First-principles data

Calculations on a neutral vacancy on the Cs sublattice in Cs₂NaCrF₆ (space group #225) (calculated in a cell of 40 atoms) with hybrid DFT (HSE06) yield a net spin magnetisation per cell of 11 μB and a largest on-site spin moment of 2.402 μB.
With hybrid DFT (HSE06), we obtain for substitutional Sb on the S site (next to 1 Bi and 2 In) in Bi₂InS₄I (space group #12) (1 of 24 replaced) (remark: doubtful: it includes the strain energy of another functional's geometry) a substitutional energy of 2.5 eV.
Calculations on Hf5Ti3C8 (space group C2/m) with DFT (r2SCAN) yield an average DOS within approximately ±0.4 eV of the Fermi level of 0.214 states/eV per atom.
With DFT (PBEsol), we obtain for the (11-20) surface of Sn4GeTe5 (space group R-3m) (4.4 Å film) an electron affinity of 3.9 eV.
Calculations on GaBiTe₂ (space group #166) with MS2 (remark: doubtful: it includes the strain energy of another functional's geometry) yield a formation enthalpy of -0.2 eV/atom.
Calculations on Mg₁₀LaPd₂ (space group #2) with AM05 yield an average DOS within approximately ±0.4 eV of the Fermi level of 0.513 states/eV per atom.
Calculations on the (001) surface of LiO2 (space group Pa-3) (7.2 Å film) with hybrid DFT (HSE06) yield a calculated band gap Eg of 0.0 eV.
With hybrid DFT (HSE06), we obtain for a (101̄1)-oriented film of HfB₂ (t ≈ 15 Å, outermost Hf atoms replaced with V) a calculated band gap Eg of 0.0 eV.
Calculations on Mn₄RhCo₃ (space group #139) with PBEsol+SOC yield an average DOS within approximately ±0.2 eV of the Fermi level of 0.787 states/eV per atom, a largest on-site spin moment of 2.957 μB and a maximum magnitude of the site-projected orbital moment of 0.046 μB.
With SevenNet-0 (machine-learned potential), we obtain for Au substituting for Pb in PbZrO3 (space group Imma) (1 in 8) a substitutional energy of 3.2 eV.
With WC, we obtain for AlGeO3 (space group P-31m) a me* of 0.39 m0.
With optB88-vdW, we obtain for Ti₅Ru₄Rh(110) (space group #123) (film thickness 4.3 Å) a workfunction of 4.1 eV.